First-principles data

crystal  symmetry  case  theory  remark  result
gaseous SnCl2(NH3)  -  name: amminedichlorotin  ωB97X-D3(BJ)  -  Hirshfeld charge of the tin atom 0.35 e; partial charge per Cl atom (Hirshfeld) -0.30 e; Hirshfeld partial charge of the ammonia ligand 0.25 e
180° (11-20) wall in R3c-structured LiTaO3  -  the Y wall  r²SCAN+rVV10  not checked against measurements  calculated E_gap (of a single domain, on the supercell's k-mesh) 4.42 eV; calculated E_gap (with the walls, on the supercell's k-mesh) 4.08 eV; ΔE_v (relative to single domain) 0.05 eV; conduction band edge relative to a single domain's -0.28 eV
the aqueous cleavage of the Si-Br bond of SiH3-Br by acid hydrolysis with H3O⁺  -  3 further explicit waters, etchant at 1 mol/L, associative path  B3LYP-D4/C-PCM  this method missed its lab check; rough, as its top isn't a saddle; probably too high, as the hydronium must stay beside the bond  rise in G at 25 °C evaluated between the same two points as the ωB97M-V barrier 55.5 kJ/mol
Zr(NMe2)4 adsorbed on amorphous InGaZnO4 with 6.9 OH per nm²  -  coverage 0.86 per nm², reacted: ZrC8H25N4 (with H from the surface, on Ga and O)  RPBE-D3//r²SCAN+rVV10  not checked against measurements; one small patch, and a learned potential made the glass; the surface is metastable, as it has a lower form; other products may be lower  reactive adsorption energy E_ads vs. gas-phase adsorbate (more negative = stronger binding) -3.56 eV
amorphous HfO2 with 6.7 F per nm²  -  aniline adsorbed, 1.19 nm² cell  ωB97M-V//r²SCAN+rVV10  not checked against measurements; includes a rearrangement of the surface; one patch of a glass that a learned potential made; the slab has a lower form  molecular adsorption energy, E(surface + molecule) − E(surface) − E(molecule) -1.56 eV
gaseous ScCp  -  name: (cyclopentadienyl)scandium  PBE0-D3(BJ)//ωB97X-D3(BJ)  not checked against measurements  IP_vert 5.51 eV; ionization energy (adiabatic) 5.45 eV; electron affinity at the fixed neutral geometry 0.50 eV; adiabatic EA 0.54 eV; negative-ion vertical detachment energy 0.57 eV
Zr at the Σ9 (221)[1-10] symmetric tilt grain boundary in bcc Mo  -  most stable site, one solute atom per 0.89 nm²  r2SCAN meta-GGA  -  d_min(Zr-Mo) at the Zr solute 2.80 Å; net Bader charge of the Zr solute 1.38 e; Voronoi volume V_V of solute Zr 19.9 Å³
LaNi2Si2  I4/mmm  r2SCAN structure  PBEsol + Boltzmann transport with a constant mean free path  not checked against measurements  transverse orbital magnetoresistance Δρ/ρ at Bλ = 100 T nm (averaged over three axes) 1.1 %; transverse orbital magnetoresistance Δρ/ρ at Bλ = 1000 T nm (averaged over three axes) 20 %; orbital Δρ_∥/ρ_0 averaged over three axes at Bℓ = 100 T·nm 0.41 %; orbital Δρ_∥/ρ_0 averaged over three axes at Bℓ = 1000 T·nm 7.9 %
amorphous SiO2 with 4.1 OH per nm²  -  C atom (in C6H16NSi; bonded to 2 H, N and C; one of 2 alike) of the adsorbed product of the step O-H* + SiMe3(NEt2) → O-SiMe2(NEt2)* + CH4, coverage 0.69 per nm²  PBEsol ΔSCF on r²SCAN+rVV10 geometries  its lab check passed, but had no case like this; one small patch, and a learned potential made the glass; the surface is metastable, as it has a lower form; the product may have lower forms  binding energy E_b of the carbon 1s level with respect to the vacuum level of the surface without adsorbates (calibrated to one measured line) 291.03 eV
clean mixed-dimer InP(001)-(2×4) surface  -  reaction Al(CH3)3(g) → Al(CH3)2* + CH3* (dissociative adsorption; Al(CH3)2 goes to the P atom and CH3 to the In atom) at the two atoms of one dimer (bare In and bare P), 2.77 nm² surface cell  r²SCAN+rVV10  this method missed its lab check on barriers  E_a (relative to the adsorbed state) 0.10 eV; transition state energy with respect to the isolated reactants -1.07 eV; E_a,rev 0.00 eV
GaN with 25% cation-site Sc doping in the layered-hexagonal (h-BN-type) phase, layers held planar  -  no applied stress, one SQS realization with cell contents Ga36Sc12N48  r2SCAN meta-GGA  not checked against measurements  E − E_wz 278.8 meV per formula unit
aqueous reaction GeH3-OH + HCl (Ge-O bond cleavage)  -  reactants plus 3 explicit H2O, preformed etchant complex conc. 1 M, associative mechanism  ωB97M-V/SMD//B3LYP-D4  this method missed its lab check; no saddle was found, so a constrained structure stands in for it  ΔG of TS2 vs. separated reactants (Ge–O cleavage, 25 °C) -1.0 kJ/mol
supported Al_3 cluster on 1L PtSe2 (1T polytype)  -  minimum-energy piled-up or vertical arrangement  r²SCAN+rVV10  -  shortest Al-Al distance in the cluster 2.66 Å; nearest-neighbour distance to surface Se 2.47 Å; net atomic charge summed over the cluster, Bader method 2.83 e; Hirshfeld net spin population N↑ − N↓ of the cluster 0.1 μ_B; adhesion energy relative to the free cluster frozen in its supported geometry (positive = bound) 3.26 eV
diamond-cubic germanium  No. 227  Ga_Ge, q = -1, defect density 1×10²⁰ cm⁻³, without phonon-carrier scattering  HSE06 (partly with r²SCAN force constants) + T-matrix and Boltzmann transport  the same calculation in r2SCAN missed its lab check on dopants that give free carriers  avg. phonon-defect scattering rate (ΔM only, f = 0.5 THz) 1.7e-05 ns⁻¹; avg. phonon-defect scattering rate (ΔM only, f = 1 THz) 0.00030 ns⁻¹; avg. phonon-defect scattering rate (ΔM only, f = 1.5 THz) 0.0021 ns⁻¹; avg. phonon-defect scattering rate (ΔM only, f = 2 THz) 0.017 ns⁻¹; avg. phonon-defect scattering rate (ΔM only, f = 3 THz) 0.058 ns⁻¹; avg. phonon-defect scattering rate (ΔM only, f = 4 THz) 0.034 ns⁻¹
CH2 on clean Ir(111)  -  0.98 intact molecules per nm²  vdW-DF2  at best metastable, as a reacted form is lower in r2SCAN+rVV10  shortest C_ads–Ir_surf bond distance 2.11 Å
gas-phase dissociative ionization e⁻ + AlMeI2 → AlMeI + I⁺ + 2 e⁻  -  -  ωB97M-V//ωB97X-D3(BJ)  not checked against measurements  0 K thermochemical threshold energy 13.85 eV
rhombohedral LAO  -  Vac_La, global-minimum configuration found for each charge state  HSE06 hybrid DFT  not checked against measurements  (2-/3-) thermodynamic transition level above the valence band edge 0.79 eV
cyclo[CH(SiCl)CHCHCHCH] adsorbed on Mo/Si-terminated tetragonal MoSi2(110)  -  -  rev-vdW-DF2  -  q_ads (Bader) -1.48 e; ΔΦ upon adsorption (1 adsorbate per 1.25 nm²) -0.06 eV; highest adsorbate normal-mode frequency (harmonic approximation) 3076 cm^-1
cubic gallium(III) phosphide  -  Au_Ga, μ_tot(q = +1) = 3 μB, μ_tot(q = 0) = 2 μB  r2SCAN meta-GGA  the spin is unsure; a lower electronic state was found; one charge would lose its carrier to a band; such values missed their lab check  ΔE_rel at q = +1, initial geometry q = 0 0.13 eV; Huang–Rhys factor on the q = +1 potential energy surface, starting from the q = 0 structure 9.1; 1D effective phonon energy ħΩ, charge +1, +1/0 CCD 13 meV; ΔE_rel at q = 0, initial geometry q = +1 0.14 eV; Huang–Rhys factor on the q = 0 potential energy surface, starting from the q = +1 structure 9.3; 1D effective phonon energy ħΩ, charge 0, +1/0 CCD 13 meV
P2 Ru2 Sr1  No. 139  r2SCAN-relaxed structure  r2SCAN meta-GGA  -  areal ballistic conductance for transport normal to the (001) plane 0.300 ×10¹⁵ S/m²; areal ballistic conductance for transport normal to the (100) plane 0.381 ×10¹⁵ S/m²; areal ballistic conductance for transport normal to the (110) plane 0.374 ×10¹⁵ S/m²; areal ballistic conductance for transport normal to the (101) plane 0.383 ×10¹⁵ S/m²; areal ballistic conductance for transport normal to the (111) plane 0.372 ×10¹⁵ S/m²
amorphous In-Ga-Zn oxide (In:Ga:Zn = 1:3:2)  -  O atom (neighbours Ga at 1.89 Å (which has 3 O), Ga at 1.91 Å (4 O), In at 2.18 Å (6 O), Zn at 2.45 Å (5 O); 3.21 Å from the defect) at an O vacancy holding one H (charge 0; as H on metal; the missing O was bonded to 3 Ga; nearest metals Ga at 1.9 Å, Ga at 1.9 Å, Ga at 2.0 Å, Ga at 3.3 Å and Ga at 3.3 Å)  LAK on r²SCAN geometries  a learned potential made the glass; it may ionize in a larger cell; this form is never the stable one in HSE06  spin-up minus spin-down s-electron count in the atomic PAW sphere 0.010 electrons; p component of the local spin magnetization in the PAW sphere 0.056 electrons
TiN (titanium mononitride)  No. 225  vacancies created by randomly removing N atoms, N-site fraction 6%, overall site fraction 2.9/100  DFT (PBEsol)  -  N(E_F) 0.39 states/(eV atom)
amorphous Si3N4 with 4.3 NH2 and 4.3 NH per nm²  -  F atom (bonded to Si of the surface; accepting an H bond from F) of reacted NF3 (split into N2 (with N from the slab, with no bond to the surface), 2 × F (on Si) and HF (with H from the slab, with no bond to the surface)), coverage 0.86 per nm²  r²SCAN+rVV10  one small patch, and a learned potential made the glass; the surface is metastable, as it has a lower form; other products may be lower  d(F–Si_surf) 1.75 Å; H···acceptor distance of the hydrogen bond accepted from F 1.48 Å; Δz above the uppermost heavy atom of the adsorbate-free surface -1.4 Å
gaseous Mn(OH)(CO)2  -  name: dicarbonyl(hydroxo)manganese  ωB97M-V//ωB97X-D3(BJ)  not checked against measurements; a ground state's spin is unsure  ionization energy (adiabatic) 6.47 eV
the aqueous cleavage of the Ti-N bond of Ti(NH2)3-NHTi(NH2)3 (a cluster model of a nitrogen-rich nitride of Ti) by HF  -  3 further explicit waters, etchant at 1 mol/L, a path on which the metal first binds the new group  PBE0-D3(BJ)/SMD//B3LYP-D4  this method missed its lab check; includes the metal's uptake of water; the metal may hold too few waters; forms with a further bridge, which can be much lower, were left out  G(reactant complex) − G(separated reactants) at 25 °C -361.7 kJ/mol; relative Gibbs energy of TS1 (Ti-F formation, 25 °C, separated reactants taken as zero) -357.0 kJ/mol; Gibbs free energy of the intermediate (bond intact, new non-water ligand on the metal) relative to the separated reactants at 25 °C -391.3 kJ/mol; ΔG of TS2 vs. separated reactants (Ti–N cleavage, 25 °C) -366.5 kJ/mol; free energy of the product complex with respect to the isolated reactants at 25 °C -388.5 kJ/mol
gaseous MoCp2Cl2⁻  -  in loosely held pieces, anion of: dichlorobis(cyclopentadienyl)molybdenum  ωB97M-V//ωB97X-D3(BJ)  -  ground-state multiplicity 2
Ru(0001)-(1×1)-H with H in all fcc hollows  -  N atom (in C7H20NSi, which has no bond to the surface; bonded to H, 2 C and Si) of reacted SiMe3(NEt2) (turned into C7H20NSi (with H from the slab, with no bond to the surface)), adsorbate coverage of 0.99 per nm²  r²SCAN ΔSCF on r²SCAN+rVV10 geometries  not checked against measurements; other products may be lower  initial-state part of the N 1s shift (relative to N bonded to 2 C and Si in gaseous SiMe3(NEt2), after adding the adsorbate-free surface's work function) 5.16 eV
amorphous indium gallium zinc oxide with an atomic ratio of In:Ga:Zn = 2:2:1  -  O atom (bonded to 1 In, 1 Ga and 1 Zn at 1.82 to 2.17 Å), no defects, quench #6  HSE06 on r²SCAN geometries  such values missed their lab check; a learned potential made the glass  NQCC C_Q for ¹⁷O 4.70 MHz
amorphous Al2O3 with 7.2 OH per nm²  -  reaction O-H* + MoCl5 → O-MoCl4* + HCl at a full inhibitor layer of phenol (bound by phenol + OH* → C6H5O* + H2O; 3.6 per nm²), 1.11 nm² cell  rev-vdW-DF2//r²SCAN+rVV10  not checked against measurements; from a constrained structure, not a true saddle; one patch of a glass that a learned potential made; the slab has a lower form  TS energy relative to separated reactants 1.64 eV; activation energy E_a referenced to the adsorbed state 2.27 eV; ΔE_TS = E_TS(with inhibitor) − E_TS(without inhibitor), best site on each surface 2.66 eV
Al6 Ru1  No. 63  r2SCAN-optimized geometry with lattice parameters b < a < c  LAK + Boltzmann transport with a constant mean free path  the same calculation in r2SCAN missed its lab check; so anisotropic that a polycrystal's value can lie far from the mean  Hall carrier density at 295 K from the absolute value of the average Hall coefficient 2.36 ×10²² cm⁻³; Hall-effect mobility at 295 K per nm of carrier mean free path 1.05 cm²/(V s)
rock-salt tin monophosphide  No. 225  -  LAK  not checked against measurements  total Fermi surface area, summed over both spins 32.5 Å⁻²; ⟨v_F⟩ 14.2 ×10⁵ m/s; N(E_F) 0.306 states/(eV atom)
acetylacetone (enol) adsorbed on amorphous Si2N2O with 1.7 NH2, 3.4 OH and 3.4 NH per nm²  -  0.85 intact molecules per nm²  r²SCAN+rVV10  one small patch, and a learned potential made the glass; the surface is metastable, as it has a lower form  energy cost of deforming the surface to its adsorbed geometry 0.13 eV; adsorbate contribution to the deformation energy 0.02 eV; interaction energy of adsorbate and substrate frozen in their adsorbed geometries -0.95 eV; nonlocal dispersion contribution to the adsorption energy -0.35 eV